cadmium-doped wurtzite ZnS (41.7% of cation sites) (unstressed single-domain crystal, disorder represented by a single Zn28Cd20S48 quasirandom cell) was studied in HSE (remark: not checked against measurements), where its stiffness coefficient C11 equals 103 GPa, its stiffness coefficient C12 equals 52 GPa, its stiffness coefficient C13 equals 43 GPa, its stiffness coefficient C33 equals 118 GPa and its stiffness coefficient C44 equals 23 GPa.

Within G0W0@ωB97X-D3(BJ)//ωB97X-D3(BJ), gaseous TaF4(NHtBu) (name: (tert-butylamido)tetrafluorotantalum) (remark: not checked against measurements) is found to have a binding energy of occupied level 25 counted down from the HOMO, degenerate levels counted once of 28.1 eV, a binding energy of occupied level 26 counted down from the HOMO, degenerate levels counted once of 35.8 eV and a binding energy of occupied level 27 counted down from the HOMO, degenerate levels counted once of 36.5 eV.

The Y_Hf-La_Hf associate in ferroelectric orthorhombic HfO2 (charge -1, spin 1/2, about C1 symmetry, nucleus: O with 1 O at 2.12 Å, 3 Hf at 2.18 to 2.23 Å and 1 Y at 2.40 Å, 2.12 Å from the atom with the most spin) was studied in HSE (remark: this charge is never the stable one; the electron may be partly the host's own), where its ¹⁷O HFC principal value A_ii (lowest in magnitude) equals -6.82 MHz, its intermediate-magnitude principal value of the ¹⁷O hyperfine tensor equals -7.11 MHz, its oxygen-17 hyperfine interaction tensor eigenvalue farthest from zero equals -184 MHz and its core-polarisation term of the isotropic ¹⁷O HFCC equals 50.3 MHz.

Within ωB97M-V/C-PCM//B3LYP-D4, the aqueous cleavage of the Si-H bond of Si(OSiH3)2(SiH3)-H (a cluster model of silicon's native oxide) by F⁻ with NH4⁺ (3 more waters included explicitly, 1 mol dm⁻³ etchant with its components already associated, proceeds associatively) (remark: this method missed its lab check; the change with temperature is unreliable) is found to have a log10 of the pseudo-first-order Eyring rate constant per bond in s⁻¹ at 80 °C and 1 mol/L preassociated etchant of 1.6.

An O atom (bonded to 3 In and 1 Zn at 1.93 to 2.55 Å) in amorphous oxide of In and Zn in the atomic ratio 2:1 (undefected host, quenched structure no. 3) was studied in LAK on r2SCAN geometries (remark: such values missed their lab check; a learned potential made the glass), where its ¹⁷O quadrupolar coupling constant C_Q equals 2.74 MHz.

Within optB88-vdW on rev-vdW-DF2 geometries, an ordered monolayer of the carboxylic acid C19H38O2 (R-COOH → RCOO* + ½ H2, R = octadecyl) on bare TiN(100) (4.48 molecules per nm², 2 per cell) (remark: not checked against measurements; noisy by about 0.05 eV) is found to have a work function of the surface without the monolayer of 3.19 eV.

The F_i-V_Ga associate in wurtzite GaN (total spin moment of 1 μB in the +1 charge state and 2 μB in the 0 charge state) was studied in r²SCAN (remark: the spin is unsure; may be a broken-symmetry spin state; the same atoms are lower as another defect; such values missed their lab check), where its structural relaxation energy of the q = +1 state from the atomic positions of the q = 0 state equals 0.34 eV, its electron–phonon coupling strength (Huang–Rhys factor) in charge state +1, from the geometry of charge state 0 equals 7.8, its ħΩ (charge +1, +1/0 configuration coordinate) equals 32 meV, its structural relaxation energy of the q = 0 state from the atomic positions of the q = +1 state equals 0.33 eV, its electron–phonon coupling strength (Huang–Rhys factor) in charge state 0, from the geometry of charge state +1 equals 7.6 and its ħΩ (charge 0, +1/0 configuration coordinate) equals 31 meV.

Within LAK on r2SCAN geometries, an O atom (bonded to 1 In and 2 Zn; 1.62 Å from the defect) at interstitial H (charge -1; as a hydroxyl; nearest metals Zn at 2.3 Å, Zn at 2.4 Å, Zn at 2.4 Å, In at 2.7 Å and Zn at 2.8 Å) in amorphous In-Zn oxide (In:Zn = 1:3) (remark: such values missed their lab check; a learned potential made the glass; it may ionize in a larger cell; metals trap two of the electrons, and in HSE06 such forms are almost never as stable as charge +1; includes a lasting rearrangement of the glass) is found to have a ¹⁷O quadrupolar coupling constant C_Q of 2.57 MHz.